crystal; space group; case; theory; result
Nb9O18I10; #12; NM calculation; r2SCAN+rVV10; ΔH_f -2.15 eV per atom
Fe2Sr3O5Cl2; #139; -; r2SCAN linear response; "magnon bandwidth from linear-response theory 128 meV; Weiss constant θ from linear-response J_ij -1181 K; magnon velocity from linear response 46.1 km/s"